Mg4Pt2GaSi (P-6m2) by r2SCAN meta-GGA => density of states within about 0.2 eV of the Fermi energy 0.145 states/eV per atom
CrAg8 (I4/mmm) by HSEsol => density of states within about 0.2 eV of the Fermi energy 0.230 states/eV per atom, spin polarisation of the electronic states near the Fermi level -12.40 %, largest on-site spin moment 4.216 μ_B
TiRhGe (P6₃/mmc) by r2SCAN meta-GGA => density of states within about 0.2 eV of the Fermi energy 0.591 states/eV per atom, polarization-averaged intraband plasma energy 5.816 eV, basal-plane Drude plasma energy ħω_p 4.098 eV, c-axis Drude plasma frequency 8.239 eV, direction-averaged ρλ 8.634 10⁻¹⁶ Ω m², bulk resistivity × MFP, basal plane 17.31 10⁻¹⁶ Ω m²
HfCoZn (Cmcm), +1.5% uniaxial strain along [100], other dimensions held by WC => density of states within about 0.2 eV of the Fermi energy 0.547 states/eV per atom
Zr₂AgZn₆ (P6/mmm) by HSE06 hybrid DFT => density of states within about 0.2 eV of the Fermi energy 0.501 states/eV per atom
Ti₂NbCu₆ (P6/mmm) by HSE06 hybrid DFT => density of states within about 0.2 eV of the Fermi energy 0.432 states/eV per atom
Ni3Sn (P63/mmc) by r2SCAN meta-GGA => density of states within about 0.2 eV of the Fermi energy 0.579 states/eV per atom
ScTiAg (P4/nmm) by HISS => density of states within about 0.2 eV of the Fermi energy 0.548 states/eV per atom
V₂AlO (P6₃/mmc) by WC => density of states within about 0.2 eV of the Fermi energy 0.749 states/eV per atom
In₂Al₂NSb₃ (P3m1) by r2SCAN meta-GGA => density of states within about 0.2 eV of the Fermi energy 0.132 states/eV per atom
NiNbTe (P3m1) by BEEF-vdW => density of states within about 0.2 eV of the Fermi energy 0.954 states/eV per atom, average Fermi velocity 2.519 10⁵ m/s, polycrystalline shear modulus in the Voigt-Reuss-Hill approximation 28.50 GPa, Hill-averaged Young's modulus 78.22 GPa, stiffness matrix element C11 180.7 GPa, stiffness matrix element C12 95.03 GPa
TiIr7 (Fm-3m), +2% biaxial strain in the (001) plane, other dimensions held by HISS+SOC => density of states within about 0.2 eV of the Fermi energy 0.631 states/eV per atom, strain energy per atom 28.70 meV/atom, average in-plane stress (tensile positive) 15.71 GPa